Simulation summary

We ran r²SCAN+SOC on a (110) slab of WPt5Cu4 (space group P4/mmm) (7.8 Å thick film) (remark: doubtful: it includes the strain energy of another functional's geometry) and found that its E_surf is 2.21 J m⁻².

We ran r2SCAN meta-GGA on a (100) slab of CoIn5 (space group I4/mcm) (3.5 Å thick film) (remark: doubtful: it includes the strain energy of another functional's geometry) and found that its E_surf is 0.61 J m⁻².

When a (0001) slab of Pt2NiCu9 (space group P-3m1) (12.5 Å thick film) is calculated with DFT-LDA (remark: doubtful: it includes the strain energy of another functional's geometry), the E_surf is 2.10 J m⁻².

We ran DFT (PBEsol) on a (0001) slab of TaRh3 (space group P63/mmc) (4.4 Å thick film) and found that its E_surf is 2.56 J m⁻².